Computed values

crystal	case	theory	remark	⁶⁷Zn quadrupole coupling constant (C_Q) [MHz]	ηQ
amorphous In-Ga-Zn oxide (In:Ga:Zn = 3:1:2)	Zn atom (bonded to 4 O at 1.92 to 2.04 Å), defect-free, quenched sample 1	r2SCAN	such values missed their lab check; a learned potential made the glass	16.2	0.35
low-density a-InGaZnO4 (ρ = 5.53 g/cm³)	Zn atom (bonded to 3 O; to 4 O without the defect; 2.58 Å from the defect) at an O vacancy holding two H (charge +2; as one H on metal and a hydroxyl; the missing O was bonded to 2 In and 1 Zn; nearest metals In at 2.1 Å, In at 2.1 Å, Zn at 2.6 Å, Zn at 3.6 Å and Zn at 3.6 Å)	r2SCAN	such values missed their lab check; a learned potential made the glass	53.5	0.11